| Crystal | System | Functional | H-H bond length within the adsorbate [Å] |
|---|---|---|---|
| H$_2$ adsorbed on the mixed aluminum/scandium-terminated (111) face of Al$_3$Sc already covered with 8.6 chlorine atoms per square nanometer | 1.16 nm² cell | rev-vdW-DF2 | 0.75 |